Simulation summary

- hydrogen-terminated 4H-SiC(11-20) surface, reaction Al(CH3)3(g) + H* → Al(CH3)2* + CH4(g) (exchange with a surface group; the two bonds swap partners) at a surface Si atom, 1.07 nm² cell: r²SCAN+rVV10 saddle-point distance R(Al···Si) of the bond formed in the reaction 2.77 Å, saddle-point distance R(C···H) of the bond formed in the reaction 1.55 Å, TS bond length of the scissile Al-C bond 2.13 Å, TS bond length of the scissile Si-H bond 1.95 Å, TS imaginary frequency (lower bound) 1226 cm^-1